Simulation summary

We ran evGW@r2SCAN on NaAg2YCl6 [R-3] and found that its computed E_g (direct) is 6.377 eV.

When Ag1 As2 Ba2 Li1 [P-6m2, #187] is calculated with PBE0-1/3, the computed E_g (direct) is 2.211 eV.

When B3 P2 Sb1 [Imm2, #44] (at 2 GPa) is calculated with r2SCAN meta-GGA, the computed E_g (direct) is 0.958 eV.

We ran HSE06+D3(BJ) on F6 Ge4 S1 [R3, #146] (at 4.5 GPa) and found that its computed E_g (direct) is 4.042 eV.

We ran HSE06 hybrid DFT on Cd1 Mg1 S4 Zn2 [Cm, #8] (under biaxial strain of +2.4% in the (001) plane) and found that its computed E_g (direct) is 2.963 eV.

We ran r2SCAN meta-GGA on Ba1 Ca1 O6 Zr2 [Imm2, #44] and found that its computed E_g (direct) is 4.300 eV.

We ran EV93 on Cd3ZnSe3Te [Pm] (-2.4% biaxial strain in the (010) plane) and found that its computed E_g (direct) is 1.370 eV.

When MgSe [P42/mnm] is calculated with r2SCAN meta-GGA, the computed E_g (direct) is 3.291 eV. Experimentally, MgSe (zincblende, F-43m) has a band gap of 4.0 eV.

We ran HSE06 hybrid DFT on Ag1 Hg1 Li1 Se4 Si1 [I-4, #82] and found that its computed E_g (direct) is 1.733 eV.

We ran revM11 on aluminum monoxycarbide [P-4m2, #115] (+4.5% biaxial strain in (001), no Poisson relaxation) and found that its computed E_g (direct) is 7.827 eV.

When N4 W1 Zn3 [I-42m, #121] is calculated with PBEsol+U, the computed E_g (direct) is 2.366 eV.

We ran DD-r2SCANH+SOC on InAl3PSb3 [R3m] (-3% uniaxial strain along [11-20], other dimensions held) and found that its computed E_g (direct) is 0.969 eV.

We ran evGW@r2SCAN on sulphur trioxide [P21/c, #14] (under biaxial strain of +1% in the (010) plane) and found that its computed E_g (direct) is 10.43 eV.

We ran AM05 on Be3 Se5 Zn2 [R3m, #160] (constrained to the Be3Zn2S5 lattice) and found that its computed E_g (direct) is 2.893 eV.

We ran r2SCAN+D3(BJ) on Ga3 N4 Y1 [Pmm2, #25] and found that its computed E_g (direct) is 2.162 eV.

We ran B3LYP on B2 N1 P1 [P-4m2, #115] (under biaxial strain of -1% in the (001) plane) and found that its computed E_g (direct) is 2.180 eV.